Within PBE, Ta₃Co₈Al (C2/m, monoclinic) is found to have a mean distance from Ta to its 12 nearest neighbours of 2.616 Å. Ta₃TiZn₂Si₂ (Fmm2, orthorhombic) was studied in PBEsol, where its mean distance from Ta to its 12 nearest neighbours equals 2.776 Å. W₂TaMo (Ama2, orthorhombic) was studied in r2SCAN, where its mean distance from Ta to its 12 nearest neighbours equals 2.856 Å. Within PBE, TaTi₃Si₄ (Fmmm, orthorhombic) is found to have a mean distance from Ta to its 12 nearest neighbours of 2.785 Å. TaTi₃Zn₂Si₂ (Fmm2, orthorhombic) was studied in PBEsol, where its mean distance from Ta to its 12 nearest neighbours equals 2.750 Å. Within PBE, Ti2TaNbSi2Ge2 (Pmm2) is found to have a mean distance from Ta to its 12 nearest neighbours of 2.857 Å.